Computed values

rMS-RPBEl run on FeAl₅ (P6̄2m), spins ferromagnetic finished: calculated band gap = 0.0 eV